Within DFT (PBEsol), the Mo-Cu-Fe-Al compound MoCuFeAl [P4mm] is found to have a calculated bandgap of 0.00 eV.

the Zr-Ag-Zn compound ZrAgZn2 [F-43m] was studied in HSE06 hybrid DFT, where its calculated bandgap equals 0.00 eV.